Simulation summary

At the RPBE level, SrLaSb (001) (I4/mmm) (remark: on (001), nearest to Sr) shows an energy of NH3's fragments side by side in RPBE of -0.46 eV.